First-principles data

- CdGe₂SiTe₅ [P3m1, #156], under biaxial strain of -2.4% in the (0001) plane: rev-vdW-DF2 lattice strain perpendicular to the (0001) planes 4.167 %
- 1T-TaSe2 [P-3m1], -1.5% biaxial strain in the (0001) plane: PBE+D3(BJ) lattice strain perpendicular to the (0001) planes 0.860 %
- C₅Ti₈ [R3̄m, #166], under biaxial strain of -1.2% in the (0001) plane: GGA-PBE lattice strain perpendicular to the (0001) planes 0.656 %
- ordered AlSe₀.₇₅S₀.₂₅ [P3m1, #156], under biaxial strain of +0.8% in the (0001) plane: PBE+D3(BJ) lattice strain perpendicular to the (0001) planes -0.437 %
- ordered W₀.₅Mo₀.₅Te₂ [P3̄m1, #164], under biaxial strain of -0.75% in the (0001) plane: rev-vdW-DF2 lattice strain perpendicular to the (0001) planes 0.373 %
- Mg₆S₃SeTe₂ [P31m, #157], under biaxial strain of +0.5% in the (0001) plane: GGA-PBE lattice strain perpendicular to the (0001) planes -0.452 %
- ordered CdS₀.₁₂₅Se₀.₅Te₀.₃₇₅ [P3m1, #156], under biaxial strain of +1% in the (0001) plane: GGA-PBE lattice strain perpendicular to the (0001) planes -0.828 %
- ordered WSe₁.₇₅Te₀.₂₅ [P3m1, #156], under biaxial strain of +2% in the (0001) plane: PBE+D3(BJ) lattice strain perpendicular to the (0001) planes -0.765 %
- MgSe₂Sr [R3̄m, #166], under biaxial strain of -2.25% in the (0001) plane: GGA-PBEsol lattice strain perpendicular to the (0001) planes 1.674 %
- ordered InSe₀.₅S₀.₅ [P3̄m1, #164], under biaxial strain of +0.5% in the (0001) plane: PBE+D3(BJ) lattice strain perpendicular to the (0001) planes -0.347 %
- GaInO₃ [R32, #155], under biaxial strain of -0.75% in the (0001) plane: GGA-PBE lattice strain perpendicular to the (0001) planes 0.663 %
- ordered AlP₀.₂As₀.₈ [R3m, #160], under biaxial strain of +1% in the (0001) plane: GGA-PBEsol lattice strain perpendicular to the (0001) planes -0.535 %
- ordered Ga₀.₂Al₀.₈P [R3m, #160], under biaxial strain of +1% in the (0001) plane: GGA-PBEsol lattice strain perpendicular to the (0001) planes -0.535 %
- WC-type niobium nitride, under biaxial strain of -0.5% in the (0001) plane: GGA-PBE lattice strain perpendicular to the (0001) planes 0.176 %
- Al₂NP [P3m1, #156], under biaxial strain of +1% in the (0001) plane: GGA-PBEsol lattice strain perpendicular to the (0001) planes -0.528 %
- KPd2O3 [R-3m], +0.5% biaxial strain in the (0001) plane: GGA-PBE lattice strain perpendicular to the (0001) planes -0.349 %
- Bi₈Te₉ [R3̄m, #166], under biaxial strain of +1.5% in the (0001) plane: PBE+D3(BJ) lattice strain perpendicular to the (0001) planes -1.683 %
- C14 Al₂Hf, under biaxial strain of +1.6% in the (0001) plane: GGA-PBEsol lattice strain perpendicular to the (0001) planes -0.847 %
- BaMg2Bi2 [P-3m1], +1.5% biaxial strain in the (0001) plane: GGA-PBE lattice strain perpendicular to the (0001) planes -0.966 %
- Co₁₂TaTi₃ [R3̄m, #166], under biaxial strain of +2.4% in the (0001) plane: DFT-LDA lattice strain perpendicular to the (0001) planes -1.333 %
- Cs2LiInCl6 [R-3m], -0.8% biaxial strain in the (0001) plane: r2SCAN meta-GGA lattice strain perpendicular to the (0001) planes 0.356 %
- NiAs-type scandium monotelluride, under biaxial strain of +1% in the (0001) plane: GGA-PBEsol lattice strain perpendicular to the (0001) planes -1.134 %
- MgS₃Zn₂ [P3m1, #156], under biaxial strain of +2% in the (0001) plane: DFT-LDA lattice strain perpendicular to the (0001) planes -1.367 %
- ordered Cd₀.₂₅Zn₀.₇₅O [P3m1, #156], under biaxial strain of -1.5% in the (0001) plane: GGA-PBEsol lattice strain perpendicular to the (0001) planes 1.407 %
- MgZnO2 [P3m1], -2% biaxial strain in the (0001) plane: DFT-LDA lattice strain perpendicular to the (0001) planes 2.205 %
- ordered Sc₀.₂₅Ga₀.₂₅Al₀.₅N [P3m1, #156], under biaxial strain of -1.5% in the (0001) plane: GGA-PBEsol lattice strain perpendicular to the (0001) planes 1.059 %
- Cu₂InO₄Sc [P3̄m1, #164], under biaxial strain of -1% in the (0001) plane: GGA-PBE lattice strain perpendicular to the (0001) planes 0.570 %
- Al₂C₂Ti₃V [P3m1, #156], under biaxial strain of -1% in the (0001) plane: r2SCAN meta-GGA lattice strain perpendicular to the (0001) planes 0.557 %
- Co₂Rh [P3̄m1, #164], under biaxial strain of +1% in the (0001) plane: GGA-PBEsol lattice strain perpendicular to the (0001) planes -0.651 %
- N₆Nb₅Ta [P6̄m2, #187], under biaxial strain of +1.2% in the (0001) plane: GGA-PBE lattice strain perpendicular to the (0001) planes -0.605 %
- CGeSiSn [R3m, #160], under biaxial strain of -1% in the (0001) plane: GGA-PBE lattice strain perpendicular to the (0001) planes 0.327 %
- CHf₂N₄Zr₃ [R3̄m, #166], under biaxial strain of +0.5% in the (0001) plane: r2SCAN meta-GGA lattice strain perpendicular to the (0001) planes -0.384 %